* AuGaO$_2$ in P6$_3$/mmc: HSE06 theoretical energy gap 1.05 eV
* B$_2$O$_3$NH$_3$ in R3: HSE06 theoretical energy gap 6.33 eV
* BeGaBSe$_4$ in I$\bar{4}$: DD-RSH-CAM with spin-orbit coupling theoretical energy gap 3.37 eV
* Ga2Al3B3O12 in P21/c: r²SCAN theoretical energy gap 5.28 eV